Calculated properties

r2SCAN+rVV10 predicts that N,N-dimethylsilylamine adsorbed on clean W(110) (intact molecule, surface coverage 0.88 nm^-2) (remark: this method missed its lab check) has an E$_{ad}$ (negative values indicate attraction to the surface) of -3.74 eV.
ωB97M-V//r2SCAN+rVV10 gives BuOH adsorbed on amorphous HfO2 with 6.7 OH per nm² (intact molecule, surface coverage 0.84 nm^-2) (remark: not checked against measurements; one small patch, and a learned potential made the glass) an E$_{ad}$ (negative values indicate attraction to the surface) of -1.46 eV.
rev-vdW-DF2//r2SCAN+rVV10 predicts that SiMe3(OH) adsorbed on α-cristobalite SiO2(101) with 4.9 single silanols per nm² (intact molecule, surface coverage 0.61 nm^-2) (remark: the same calculation in r2SCAN+rVV10 missed its lab check) has an E$_{ad}$ (negative values indicate attraction to the surface) of -0.88 eV.
HSE06-D3//r2SCAN+rVV10 gives SiMe3Cl adsorbed on bare anatase TiO2(101) (intact molecule, surface coverage 0.86 nm^-2) (remark: not checked against measurements; at best metastable, as a reacted form is lower in r2SCAN+rVV10) an E$_{ad}$ (negative values indicate attraction to the surface) of -0.89 eV.
rev-vdW-DF2 predicts that adsorbed BH$_2$I on Mo(321) (remark: this method missed its lab check) has an adsorption energy, with more negative values meaning stronger binding of -3.35 eV and a ΔE$_{form}$ with BH$_3$, HI and H$_2$ gases as the energy reference of -4.05 eV.
rev-vdW-DF2 predicts that SiH$_2$I$_2$ adsorbed on tetragonal MoSi$_2$(110) with mixed Mo/Si termination (remark: this method missed its lab check) has an adsorption energy, with more negative values meaning stronger binding of -2.84 eV and a ΔE$_{form}$ with HI, SiH$_4$ and H$_2$ gases as the energy reference of -4.18 eV.
HSE06-D3//r2SCAN+rVV10 gives iPrOH adsorbed on a free monolayer of MoS2, with one top S in 16 missing (intact molecule, surface coverage 0.72 nm^-2) (remark: not checked against measurements) an E$_{ad}$ (negative values indicate attraction to the surface) of -0.49 eV.
ωB97M-V//r2SCAN+rVV10 gives GeH$_4$ on the 2×1 reconstructed Si(100) surface terminated by one F per dimer atom (intact molecule, surface coverage 0.85 nm^-2) (remark: not checked against measurements) an E$_{ad}$ (negative values indicate attraction to the surface) of -0.28 eV.
rev-vdW-DF2 predicts that CH2CCH2 adsorbed on Si-terminated IrSi(011) (axes b < a < c) (remark: this method missed its lab check) has an adsorption energy, with more negative values meaning stronger binding of -1.90 eV and a formation energy referenced to gas-phase CH$_4$ and H$_2$ of 2.81 eV.
RPBE-D3//r2SCAN+rVV10 predicts that SF$_6$ adsorbed on monolayer WSe$_2$ (freestanding) (intact molecule, surface coverage 0.66 nm^-2) (remark: not checked against measurements) has an E$_{ad}$ (negative values indicate attraction to the surface) of -0.22 eV.
r2SCAN+rVV10//rev-vdW-DF2 gives SiH4 adsorbed on Ni/Si-terminated NiSi(111) precovered with 2.6 Si per nm² (1.16 nm² cell) (remark: the same calculation in rev-vdW-DF2 missed its lab check on clean surfaces) an adsorption energy, with more negative values meaning stronger binding of -0.23 eV and a shift in adsorption energy vs. the clean surface (positive if weaker) of 0.06 eV.
rev-vdW-DF2//r2SCAN+rVV10 gives SiH3(NMe2) adsorbed on diamond(100)-(2×1), with one H on each dimer atom (intact molecule, surface coverage 0.99 nm^-2) (remark: not checked against measurements) an E$_{ad}$ (negative values indicate attraction to the surface) of -0.36 eV.